Simulation summary

We ran LDA on TiNBr in R-3m (on the lattice of ZrNBr) and found that its single-crystal elastic constant C11 is 96.41 GPa, its single-crystal elastic constant C12 is 15.48 GPa, its single-crystal elastic constant C33 is -0.35 GPa and its single-crystal elastic constant C44 is 7.28 GPa.
We ran r2SCAN on TiPt₂Al in P4/mmm (lattice fixed to that of TiCu₂Al) (remark: doubtful: differences from other cells or methods may come from unequal k-meshes, smearings or other settings) and found that its single-crystal elastic constant C11 is 211.1 GPa, its single-crystal elastic constant C12 is 366.8 GPa, its single-crystal elastic constant C13 is 292.5 GPa, its single-crystal elastic constant C33 is 432.5 GPa and its single-crystal elastic constant C44 is 163.6 GPa.
We ran SevenNet-l3i5 (machine-learned potential) on Lu₂NBi in P4/nmm and found that its single-crystal elastic constant C11 is 66.70 GPa, its single-crystal elastic constant C12 is 169.1 GPa, its single-crystal elastic constant C13 is 33.16 GPa, its single-crystal elastic constant C33 is 147.7 GPa and its single-crystal elastic constant C44 is 16.02 GPa.
We ran PET-OMat-S (machine-learned potential) on Mn₂Pt₃Zn in P-3m1 (remark: not the ground state) and found that its single-crystal elastic constant C11 is 240.9 GPa, its single-crystal elastic constant C12 is 142.5 GPa, its single-crystal elastic constant C13 is 95.03 GPa, its single-crystal elastic constant C33 is 287.2 GPa and its single-crystal elastic constant C44 is 2.00 GPa.
We ran MACE-MPA-0 (machine-learned potential) on RbMoBr₆ in R-3m and found that its single-crystal elastic constant C11 is 6.03 GPa, its single-crystal elastic constant C12 is 7.07 GPa, its single-crystal elastic constant C13 is 5.60 GPa, its single-crystal elastic constant C33 is 18.85 GPa and its single-crystal elastic constant C44 is 1.95 GPa.
We ran EAM (force field) on PdCu2Al3 in P4/mmm (remark: doubtful: it relaxed to a cell whose proportions differ from the given one's by over 8%) and found that its single-crystal elastic constant C11 is 81.52 GPa, its single-crystal elastic constant C12 is 101.9 GPa, its single-crystal elastic constant C13 is 89.74 GPa, its single-crystal elastic constant C33 is 177.8 GPa and its single-crystal elastic constant C44 is 38.46 GPa.
When CoPtPdCu in F-43m is calculated with EAM (force field), the single-crystal elastic constant C11 is 169.1 GPa, the single-crystal elastic constant C12 is 181.8 GPa and the single-crystal elastic constant C44 is 87.53 GPa.
We ran SevenNet-l3i5 (machine-learned potential) on AuPF₆ in Fm-3m and found that its single-crystal elastic constant C11 is 25.80 GPa, its single-crystal elastic constant C12 is 32.48 GPa and its single-crystal elastic constant C44 is 0.66 GPa.
We ran GAM on LiGeBiSe₃ in P3m1 and found that its single-crystal elastic constant C11 is 60.07 GPa, its single-crystal elastic constant C12 is 24.58 GPa, its single-crystal elastic constant C13 is 10.88 GPa, its single-crystal elastic constant C33 is 24.16 GPa and its single-crystal elastic constant C44 is -5.12 GPa.
When Sn₂ZnS₃ in I4/mmm is calculated with rVV10 (remark: doubtful: the cell is unstable against strain in DFT), the single-crystal elastic constant C11 is 68.90 GPa, the single-crystal elastic constant C12 is 32.09 GPa, the single-crystal elastic constant C13 is 18.35 GPa, the single-crystal elastic constant C33 is 73.24 GPa and the single-crystal elastic constant C44 is -16.71 GPa.
When PtNi₃Si₂ in P-6m2 is calculated with MACE-MPA-0 (machine-learned potential), the single-crystal elastic constant C11 is 190.7 GPa, the single-crystal elastic constant C12 is 325.0 GPa, the single-crystal elastic constant C13 is 131.8 GPa, the single-crystal elastic constant C33 is 279.9 GPa and the single-crystal elastic constant C44 is 18.63 GPa.
We ran SevenNet-l3i5 (machine-learned potential) on VSiP in P4/nmm and found that its single-crystal elastic constant C11 is 218.7 GPa, its single-crystal elastic constant C12 is 166.5 GPa, its single-crystal elastic constant C13 is 119.9 GPa, its single-crystal elastic constant C33 is 342.8 GPa and its single-crystal elastic constant C44 is -77.78 GPa.
When KAgCrO₄ in I-4 is calculated with PET-MAD-S 1.6 (machine-learned potential) (remark: doubtful: it relaxed to a cell whose proportions differ from the given one's by over 8%), the single-crystal elastic constant C11 is 53.75 GPa, the single-crystal elastic constant C12 is 30.51 GPa, the single-crystal elastic constant C13 is 27.39 GPa, the single-crystal elastic constant C33 is 25.79 GPa and the single-crystal elastic constant C44 is -0.89 GPa.
When ScTlTe2O8 in P-3m1 is calculated with MACE-MPA-0 (machine-learned potential), the single-crystal elastic constant C11 is 52.32 GPa, the single-crystal elastic constant C12 is 72.33 GPa, the single-crystal elastic constant C13 is 14.52 GPa, the single-crystal elastic constant C33 is 28.66 GPa and the single-crystal elastic constant C44 is 13.55 GPa.
We ran PBEsol on YCuO₃ in R-3c (remark: doubtful: the cell is unstable against strain in DFT) and found that its single-crystal elastic constant C11 is 73.77 GPa, its single-crystal elastic constant C12 is 398.0 GPa, its single-crystal elastic constant C13 is 130.1 GPa, its single-crystal elastic constant C33 is 254.9 GPa and its single-crystal elastic constant C44 is 62.55 GPa.
We ran PBEsol on Cu₂O (cuprous oxide) in Fm-3m (remark: doubtful: the cell is unstable against strain in DFT) and found that its single-crystal elastic constant C11 is 182.8 GPa, its single-crystal elastic constant C12 is 125.6 GPa and its single-crystal elastic constant C44 is -22.95 GPa.
When Ni₂CuIn in Fm-3m is calculated with PET-OMat-S (machine-learned potential) (remark: doubtful: the cell is unstable against strain in DFT), the single-crystal elastic constant C11 is 121.9 GPa, the single-crystal elastic constant C12 is 151.7 GPa and the single-crystal elastic constant C44 is 79.08 GPa.
When Co₄Pt₃ in I4/mmm is calculated with r2SCAN (remark: doubtful: the cell is unstable against strain in DFT), the single-crystal elastic constant C11 is 393.7 GPa, the single-crystal elastic constant C12 is 103.0 GPa, the single-crystal elastic constant C13 is 238.2 GPa, the single-crystal elastic constant C33 is 194.3 GPa and the single-crystal elastic constant C44 is 127.5 GPa.
When CoNiAs in P4/nmm is calculated with MACE-MPA-0 (machine-learned potential) (remark: doubtful: the cell is unstable against strain in DFT), the single-crystal elastic constant C11 is 231.8 GPa, the single-crystal elastic constant C12 is 122.9 GPa, the single-crystal elastic constant C13 is 156.8 GPa, the single-crystal elastic constant C33 is 340.7 GPa and the single-crystal elastic constant C44 is -59.07 GPa.
When CdHfN₂ in P3m1 (lattice fixed to that of ZnHfN₂) is calculated with LDA, the single-crystal elastic constant C11 is 480.7 GPa, the single-crystal elastic constant C12 is 226.2 GPa, the single-crystal elastic constant C13 is 256.4 GPa, the single-crystal elastic constant C33 is 506.7 GPa and the single-crystal elastic constant C44 is -116.0 GPa.
We ran MACE-MPA-0 (machine-learned potential) on Ge₂HgS₂Te in P-3m1 and found that its single-crystal elastic constant C11 is -60.62 GPa, its single-crystal elastic constant C12 is 192.9 GPa, its single-crystal elastic constant C13 is 50.21 GPa, its single-crystal elastic constant C33 is 77.33 GPa and its single-crystal elastic constant C44 is -861.7 GPa.
We ran PET-MAD-S 1.6 (machine-learned potential) on In₂Ge in Fm-3m and found that its single-crystal elastic constant C11 is 40.22 GPa, its single-crystal elastic constant C12 is 38.42 GPa and its single-crystal elastic constant C44 is -14.38 GPa.
When CaAl₂ in R-3m is calculated with PET-MAD-S 1.6 (machine-learned potential) (remark: doubtful: it relaxed to a cell whose proportions differ from the given one's by over 8%), the single-crystal elastic constant C11 is 32.60 GPa, the single-crystal elastic constant C12 is 31.79 GPa, the single-crystal elastic constant C13 is 38.50 GPa, the single-crystal elastic constant C33 is 115.8 GPa and the single-crystal elastic constant C44 is 43.80 GPa.
We ran MACE-MPA-0 (machine-learned potential) on La₃YSc₂O₉ in P3m1 and found that its single-crystal elastic constant C11 is 132.0 GPa, its single-crystal elastic constant C12 is 180.1 GPa, its single-crystal elastic constant C13 is 84.35 GPa, its single-crystal elastic constant C33 is 147.8 GPa and its single-crystal elastic constant C44 is 35.06 GPa.
We ran MACE-MPA-0 (machine-learned potential) on NpCuNO in P4/nmm and found that its single-crystal elastic constant C11 is 267.3 GPa, its single-crystal elastic constant C12 is 81.33 GPa, its single-crystal elastic constant C13 is 119.6 GPa, its single-crystal elastic constant C33 is 299.0 GPa and its single-crystal elastic constant C44 is -175.5 GPa.
We ran MACE-MPA-0 (machine-learned potential) on BaLiSi in P6₃/mmc (lattice fixed to that of BaZnSi) and found that its single-crystal elastic constant C11 is 35.13 GPa, its single-crystal elastic constant C12 is 34.80 GPa, its single-crystal elastic constant C13 is 19.98 GPa, its single-crystal elastic constant C33 is 71.27 GPa and its single-crystal elastic constant C44 is 12.07 GPa.
When LaAsSb in P4/nmm is calculated with SevenNet-0 (machine-learned potential), the single-crystal elastic constant C11 is 62.56 GPa, the single-crystal elastic constant C12 is 136.3 GPa, the single-crystal elastic constant C13 is 33.69 GPa, the single-crystal elastic constant C33 is 73.60 GPa and the single-crystal elastic constant C44 is -27.98 GPa.
When MnFeHfGa₂ in I-4m2 is calculated with PET-OMat-S (machine-learned potential) (remark: doubtful: the cell is unstable against strain in DFT), the single-crystal elastic constant C11 is 120.3 GPa, the single-crystal elastic constant C12 is 147.0 GPa, the single-crystal elastic constant C13 is 74.31 GPa, the single-crystal elastic constant C33 is 202.4 GPa and the single-crystal elastic constant C44 is 69.23 GPa.
We ran PET-OMat-S (machine-learned potential) on CaBeSe2 in I-42d and found that its single-crystal elastic constant C11 is 112.1 GPa, its single-crystal elastic constant C12 is 43.63 GPa, its single-crystal elastic constant C13 is 35.55 GPa, its single-crystal elastic constant C33 is 28.21 GPa and its single-crystal elastic constant C44 is 21.71 GPa.
We ran r2SCAN on NiFe in Pm-3m (remark: doubtful: the cell is unstable against strain in DFT) and found that its single-crystal elastic constant C11 is 119.1 GPa, its single-crystal elastic constant C12 is 212.9 GPa and its single-crystal elastic constant C44 is 36.79 GPa.
We ran PBEsol on NaIn3P2Te2 in P-4m2 (remark: doubtful: the cell is unstable against strain in DFT) and found that its single-crystal elastic constant C11 is 73.96 GPa, its single-crystal elastic constant C12 is 14.81 GPa, its single-crystal elastic constant C13 is 29.39 GPa, its single-crystal elastic constant C33 is 58.43 GPa and its single-crystal elastic constant C44 is -7.43 GPa.
We ran r2SCAN on Ir₅Al in P4/mmm (remark: doubtful: the cell is unstable against strain in DFT) and found that its single-crystal elastic constant C11 is 233.7 GPa, its single-crystal elastic constant C12 is 368.3 GPa, its single-crystal elastic constant C13 is 242.0 GPa, its single-crystal elastic constant C33 is 501.3 GPa and its single-crystal elastic constant C44 is 116.4 GPa.